## tetragonal O6 Pb2 Sn1 Ti1 (P4mm)
PBE results
electron band mass: 0.54 m_e